Calculated properties

According to DD-PBE0 on HSE06 geometries, substitutional Al on the Ga site neighboring a N self-interstitial in wurtzite GaN (charge +1, spin 1, about Cs symmetry, nucleus: Ga with 4 N at 1.90 to 1.96 Å, 1.96 Å from the atom with the most spin, mean of 2 alike) has a quadrupole coupling eQVzz/h of ⁶⁹Ga of 47.0 MHz and a net spin on the atom (in its Voronoi cell) of 0.032 electrons.